crystal & system & method & remark & result \\
\hline
the reaction Rh(CH2CHCHCH2)(Cp)* + O* → Rh(CH2CHCCH2)(Cp)* + OH* on Rh(111) & - & harmonic transition-state theory on r2SCAN+rVV10//rev-vdW-DF2 & the same calculation in rev-vdW-DF2 missed its lab check on barriers; the slab's lower magnetic state isn't used & common logarithm of the rate constant of the forward reaction in s⁻¹ per site, at 200 °C and unit coverages -4.0; common logarithm of the rate constant of the forward reaction in s⁻¹ per site, at 300 °C and unit coverages -1.2; common logarithm of the rate constant of the forward reaction in s⁻¹ per site, at 400 °C and unit coverages 0.9; log10 of the reverse reaction rate per site in s⁻¹ at unit coverages and 300 °C -4.6 \\
Si(001) 2×1 surface without co-adsorbates & reaction H* + H* → H2(g) (recombinative desorption) at facing atoms of two dimer rows (Ge-H and Ge-H), 2.36 nm² cell & r2SCAN+rVV10 & not checked against measurements; a bare dimer is flat rather than buckled in some state; a state with two lone dangling bonds may have a lower, spin-polarized form & reaction energy with products at infinite separation 1.16 eV; ΔEr to the adsorbed product state, prior to desorption 1.61 eV \\